With DFT (PBEsol), we obtain for ScHfPd4Si2 [Amm2] a Debye temperature Θ_D from the average sound velocity of 371.9 K.